First-principles data

| Formula | Space group | Case | Theory | Largest long-lived d-shell local moment in the paramagnetic state [Bohr magnetons] | Instantaneous d-shell moment (maximum over sites) [Bohr magnetons] | Quasiparticle mass enhancement factor m*/mb |
|---|---|---|---|---|---|---|
| Hf2PdIn | P4/mmm | at the lattice parameters of Hf2CuIn | PBEsol+DMFT | 0.020 | 0.822 | 1.005 |
| MoSi2C3 | P3m1 | - | PBEsol+DMFT | 0.137 | 1.749 | 1.131 |
| VW | Cmmm | - | PBEsol+DMFT | 0.213 | 1.842 | 1.204 |
| Ni2AuGa | Fm-3m | - | PBEsol+DMFT | 0.088 | 0.980 | 1.428 |